* delta-AuSn (P63/mmc), under uniaxial strain of -0.5% in the [0001] direction: GAM min. optical phonon freq. at Γ (imag. as negative) 49.05 cm-1
* ordered AlSe0.5S0.5 (P2/m): PBEsol min. optical phonon freq. at Γ (imag. as negative) 58.38 cm-1, ⟨ε∞⟩ 6.526, orientationally averaged refractive index in the long-wavelength limit 2.555